Calculated properties

the three-step Ru(butadiene)(ethylbenzene)/O2/H2 thermal ALD process for Ru on Ru(10-11) (doses: 10 Pa for 2 s then 100 Pa for 10 s then 100 Pa for 10 s, with 5 s purges, PhEt: ethylbenzene) was studied in a mean-field microkinetic model on optB88-vdW//rev-vdW-DF2 (worse than guessing on published processes) (remark: this model missed its lab check; the precursor already loosens a ligand as it lands; the model has no sink for the precursor's carbon, so any that stays limits growth; saturation is unsure, as dense layers rebuild the surface; self-limited growth), where its net Ru gain per ALD cycle at a substrate temperature of 100 °C equals 1.3 atoms/nm², its net Ru gain per ALD cycle at a substrate temperature of 200 °C equals 1.9 atoms/nm², its net Ru gain per ALD cycle at a substrate temperature of 300 °C equals 2.4 atoms/nm² and its net Ru gain per ALD cycle at a substrate temperature of 400 °C equals 3.1 atoms/nm².